| Crystal | Symmetry | Case | Theory | Remark | Result |
|---|---|---|---|---|---|
| interstitial C at the coincidence interface of NiAl(110) with bcc Ta(110) | - | one solute atom per 0.70 nm², matched at 2:3 surface cells, rotated by 0°, Ta strained by 0.1% and 0.1% | PBEsol | the same calculation in r2SCAN missed its lab check; an idealized interface, with no sites tried inside the Ta; the conductor would break within itself first | Δ(2γ_int) per solute atom in the Rice-Wang model, solute on the NiAl fracture surface (negative = embrittling) 1.59 eV |
| cubic Y2O3 | Ia-3 | interstitial Au | DD-RSH-CAM | a lower state may be missing; spin-orbit coupling matters here, and is left out; the carriers may be the host's own; less sure for a partly filled d or f shell; the host's gap may be too wide; this method missed its lab check | (+3/+1) CTL above the VBM 2.19 eV; (+3/+1) CTL below the CBM 4.89 eV |
| low-density a-InGaZnO4 (ρ = 4.75 g/cm³) | - | O atom (bonded to 2 In and 1 Zn at 1.87 to 2.24 Å), melt-quench model no. 8, without defects | HSE06 on r2SCAN geometries | such values missed their lab check; a learned potential made the glass | C_Q (e²qQ/h) of ¹⁷O 4.64 MHz |
| the reaction Si2H6* + Br* → SiH3SiH2* + HBr* on Si-terminated hexagonal MoSi2(10-11) | - | - | harmonic transition-state theory on r2SCAN+rVV10//rev-vdW-DF2 | the same calculation in rev-vdW-DF2 missed its lab check on barriers; the surface itself rearranges | log10 of the forward reaction rate per site in s⁻¹ at unit coverages and 200 °C -4.9; log10 of the forward reaction rate per site in s⁻¹ at unit coverages and 300 °C -2.0; log10 of the forward reaction rate per site in s⁻¹ at unit coverages and 400 °C 0.1 |
| hydroxylated monoclinic ZrO2 (-111) slab, 4.5 bridging OH per nm², 0.8 OH per nm² replaced by Cl | - | reaction OH(surface) + 1/2 Cl2(g) → Cl(surface) + 1/2 O2(g) + 1/2 H2(g), surface unit cell of 1.33 nm² | rev-vdW-DF2//r2SCAN+rVV10 | not checked against measurements | mean differential reaction energy over the range from zero to this coverage 0.99 eV |
| an isolated pair of neutral Ti and Pt atoms | - | lowest electronic state found, head-on collision, by centre-of-mass energy | scalar-relativistic MP2 | not checked against measurements; lacks spin-orbit coupling, which matters here; far from CCSD(T), as second order isn't enough | distance of closest approach r_0 at E = 1 eV 1.580 Å; distance of closest approach r_0 at E = 3 eV 1.540 Å; distance of closest approach r_0 at E = 10 eV 1.440 Å |
| polar Pca2₁ Hf0.5Zr0.5O2 containing Gd on 6.25% of cation sites together with compensating O-site vacancies on 1.56% of O sites | - | in-plane lattice fixed to the polar phase's (001) plane at -2% biaxial strain, most stable orientation of this phase, one Hf15Zr15Gd2O63 special quasirandom structure | r2SCAN+rVV10 | - | effective coordination number of O 3.4; mean interatomic distance from O to its bonded neighbors 2.138 Å |
| C diffusion into the Al-terminated RuAl(100) surface | - | 1.4 C atoms per nm², from the lowest-energy adsorption site to the lowest-energy subsurface site at depth ≤ 2.15 Å | r2SCAN+rVV10 + harmonic transition-state theory on rescaled rev-vdW-DF2 geometries and vibrations | not checked against measurements | base-10 logarithm of the rate constant in s⁻¹ at 200 °C -6.3; base-10 logarithm of the rate constant in s⁻¹ at 300 °C -2.9; base-10 logarithm of the rate constant in s⁻¹ at 400 °C -0.6 |